We ran LAK on r2SCAN geometries on an O atom (bonded to 1 In, 1 Ga and 1 Zn; 1.74 Å from the defect) at interstitial H (charge +1; as a hydroxyl; nearest metals Ga at 2.4 Å, Zn at 2.5 Å, In at 2.7 Å, Ga at 2.8 Å and In at 3.1 Å) in InGaZnO4 (amorphous) (remark: such values missed their lab check; a learned potential made the glass) and found that its ¹⁷O quadrupolar coupling constant C_Q is 4.06 MHz. We ran transition-state theory on optB88-vdW//r2SCAN+rVV10 on the reaction O-H* + MoO2Cl2 → O-MoO2Cl* + HCl at a full inhibitor layer of hexamethyldisilazane (bound by SiMe3(NHSiMe3) + H* → SiC3H9* + SiC3H11N; 2.8 per nm²), less one molecule per cell, on amorphous SiO2 with 4.1 OH/nm² (1.45 nm² periodic slab, gas held at 10 Pa) (remark: not checked against measurements; one patch of a glass that a learned potential made; the slab has a lower form; with estimated vibrations) and found that its log10 of net reaction events per site per second at 250 °C, disregarding competing reactions is -1.4, its log10 of net reaction events per site per second at 400 °C, disregarding competing reactions is -1.1 and its log10 of net reaction events per site per second at 550 °C, disregarding competing reactions is -0.9. When the reaction O-H* + RuO4 → O-RuO3(OH)* on amorphous HfO2 with 6.7 OH per nm² (1.19 nm² cell, gas at 10 Pa) is calculated with transition-state theory on r2SCAN+rVV10 (remark: this method missed its lab check on sticking probabilities; a structure isn't fully relaxed; one patch of a glass that a learned potential made; the product can fall back, so it assumes a further step that takes 1 s), the log10 of net reaction events per site per second at 150 °C, disregarding competing reactions is -13.8, the log10 of net reaction events per site per second at 250 °C, disregarding competing reactions is -13.8, the log10 of net reaction events per site per second at 350 °C, disregarding competing reactions is -13.8 and the log10 of net reaction events per site per second at 450 °C, disregarding competing reactions is -13.7. When SiH3SiH2 on Br-precovered Mo(110) (5.3 Br/nm²) (A = 1.12 nm²) is calculated with RPBE//rev-vdW-DF2 (remark: the same calculation in rev-vdW-DF2 missed its lab check on clean surfaces; the layer rearranges into a higher form than its reference, and a lower one may exist; an adsorbed state may be short-lived), the ΔE_form (ref. SiH4(g) and H2(g)) is -0.71 eV and the change in E_ads with respect to the pristine surface (positive = less strongly bound) is 0.89 eV. We ran r2SCAN+rVV10 on the band of the rock of CH3 bonded to C (mixed with the rock of CH3 bonded to N; the highest in wavenumber of 4 such; 3 modes per cell) at the reacting site after the step Ge-H* + Hf(NEtMe)4 → Ge-Hf(NEtMe)3* + HNEtMe on H/Ge(100)-(2×1) at 1 ML coverage (one H on each dimerized Ge) (simulation cell of 1.3 nm²) (remark: not checked against measurements; this method's intensities are noisy on Si and Ge, and weak ones by twofold or more; the product may have lower forms) and found that its infrared intensity per cell for polarization perpendicular to the surface is 4.0 km/mol. We ran r2SCAN+rVV10 on a freestanding (011)-oriented ZrO2 thin film 8 cation layers thick, cut from the ferroelectric orthorhombic Pca2_1 phase (c as polar axis, both surfaces F-substituted, each with 1 × (2 F for one O) per 38 Å², P+ and P− faces as cut) (remark: not checked against measurements) and found that its bulk energy of the parent phase with respect to monoclinic P21/c bulk is 34.8 meV per cation. We ran harmonic transition-state theory on optB88-vdW//rev-vdW-DF2 on the reaction Ru(EtCp)2* → Ru(EtCp)* + (EtCp)* on Ru(0001) precovered with 7.5 O per nm² (A = 1.59 nm²) (remark: the same calculation in rev-vdW-DF2 missed its lab check on clean surfaces' barriers; DFT didn't follow the whole path; may be too fast, as any rise to the separated fragments isn't counted) and found that its decadic logarithm of the forward rate coefficient in s⁻¹ at 200 °C is -3.7, its decadic logarithm of the forward rate coefficient in s⁻¹ at 300 °C is -0.7, its decadic logarithm of the forward rate coefficient in s⁻¹ at 400 °C is 1.3 and its common logarithm of the reaction probability per surface collision from the gas phase at 300 °C, layer blocking not included is -6.6. When an inhibitor layer of trichloro(propyl)silane (bound by Si(nPr)Cl3 + H* → SiC3H7Cl2* + HCl) on a-Si3N4 surface bearing 4.3 NH2 groups and 4.3 NH groups per nm² (in-plane cell area 1.16 nm², areal density of 0.9 molecules/nm²) is calculated with r2SCAN+rVV10 (remark: one patch of a glass that a learned potential made; sensitive to the site; the slab has a lower form), the E_HOMO − E_vac of the slab is -4.95 eV and the slab CBM vs. vacuum is -1.03 eV. When the NH3* + O* → NH2* + OH* step on the (111) surface of Al3Sc with mixed Al/Sc termination is calculated with harmonic transition-state theory on r2SCAN+rVV10//rev-vdW-DF2 (remark: the same calculation in rev-vdW-DF2 missed its lab check on barriers), the base-10 logarithm of the per-site forward rate constant in s⁻¹ at 200 °C and unit coverages is 0.1, the base-10 logarithm of the per-site forward rate constant in s⁻¹ at 300 °C and unit coverages is 2.2, the base-10 logarithm of the per-site forward rate constant in s⁻¹ at 400 °C and unit coverages is 3.6 and the lg(k_rev/s⁻¹) at 300 °C, site-normalised, unit coverages is 8.5. We ran r2SCAN-D4//ωB97X-D3(BJ) on the gas-phase dissociative electron attachment e⁻ + CHF2Br → CF2Br + H⁻ (remark: not checked against measurements) and found that its thermochemical onset at 0 K is 3.34 eV. We ran PBE0-D3(BJ)//ωB97X-D3(BJ) on the gas-phase dissociative ionization e⁻ + Zr(OMe)2 → Zr(OMe) + OCH3⁺ (rearranged) + 2 e⁻ (remark: not checked against measurements; a ground state's spin is unsure) and found that its thermochemical onset at 0 K is 12.25 eV. When the reaction Ni(CH3NC(CH3)NCH2)* → Ni* + CH3NC(CH3)NCH2* on Ni-terminated δ-Ni2Si(100) (axes b < a < c) is calculated with rev-vdW-DF2 (remark: this method missed its lab check), the activation energy from the adsorbed reactant is 0.34 eV.